First-principles data

Within DFT-PBEsol, Al5Ga3As4Sb4 (space group Pm, #6) is found to have a ΔE_mix vs. R3m Ga2AsSb and R3m Al2AsSb of 12.98 meV per atom.